First-principles data

Ti4Al3, (0001) film, about 11 Å thick, with Si for the outermost Al / PBEsol+DMFT / largest lasting moment of a d shell in the paramagnet: 0.520 μB / largest instantaneous moment of a d shell: 1.727 μB / mass enhancement of the quasiparticles: 1.319
Co2AsTe2 [P63/mmc], two-dimensional (2D) nanosheet, 4-layer / LDA / work function: 4.85 eV